First-principles data

AgI₆LiPb₂ (space group #146) by r2SCAN (remark: doubtful) → direction-averaged hole mass mh (harmonic mean) 1.450 m_e
Cd₂SeTe₂Zn (space group #119), applied [001]–[100] shear of +1.2% by r²SCAN+D3(BJ)-ATM → elastic strain energy 0.327 meV/atom, shear stress 0.287 GPa
BaRuTe (space group P-6m2) by r2SCAN (remark: doubtful) → Fermi-surface average of vF 3.013 10⁵ m/s
BaS₃Sr₂ (space group #164) by HSE06 → maximum zone-centre phonon frequency ω_max of the modelled cell 258.5 cm⁻¹
Ba2Ni2SnSbGe4 (space group Amm2), on the lattice of Ba2Pt2SnSbGe4 by PBEsol (remark: without LO-TO splitting) → maximum zone-center phonon frequency (no LO-TO splitting) 178 cm⁻¹
Ca₂O₇Sb₂ (space group #12) by r²SCAN+D3(BJ) (remark: without LO-TO splitting) → maximum zone-center phonon frequency (no LO-TO splitting) 860 cm⁻¹
CaSnTe₂ (space group #123) by PBEsol → bulk modulus B 44 GPa
GeSi₂Zr₂ (space group #15) by PET-OMat-S (machine-learned potential) → mean atomic volume 18 Å3/atom
HfPt2Au (space group P4/mmm) by r2SCAN → theoretical density 18.88 g/cc, mean distance to the closest neighbouring atom 2.866 Å, a-axis lattice constant 4.100 Å, unit-cell parameter c 4.004 Å, average nearest-neighbor distance at the 12-coordinate Au site 2.877 Å
La3LuAg4O4 (space group I4mm) by MACE-MPA-0 (machine-learned potential) (remark: doubtful: the cell and its end members may not have kept one structure) → mixing enthalpy with respect to P4/nmm LaAgO and P4/nmm LuAgO 11.96 meV/atom
Sc4Ga2CN (space group P-3m1) by PET-MAD-S 1.6 (machine-learned potential) → wavenumber of the lowest-lying optical phonon at the Brillouin zone centre (negative if imaginary) 67.30 cm⁻¹
MnFeZn4 (space group P4/mmm), +0.8% uniaxial strain along [100] by PBEsol+DMFT → largest long-lived d-shell local moment in the paramagnetic state 3.169 μ_B, highest instantaneous on-site magnetic moment of the d electrons 3.380 μ_B
rock-salt SSc, -0.75% strain applied along the [001] axis by PBEsol (remark: without LO-TO splitting) → maximum zone-center phonon frequency (no LO-TO splitting) 342 cm⁻¹
Au₂CoO₂S₂Sr₂ (space group #139) by HISS → magnetic moment per atom 0.3 μ_B/atom
CaCl₈SrZn₂ (space group #82), applied [001]–[110] shear of +3.6% by PBEsol → calculated band-gap energy 4.4 eV
Bi₄Cl₄OSSe₂ (space group #8) by r²SCAN+D3(BJ) → formation energy from the elements -0.9 eV atom⁻¹